We ran r²SCAN on Hg_In (site 1 of 5) in tetragonal Ca-In-Sn compound Ca3In12Sn in P4/mmm, tetragonal (site fraction 1/24) and found that its unit cell dimension a is 4.651 angstrom, its c lattice constant is 19.22 angstrom, its doped-site bond distance d_avg, averaged over the 12 nearest neighbours is 3.310 angstrom and its ΔV/V (per-atom volumes) is -0.276 %.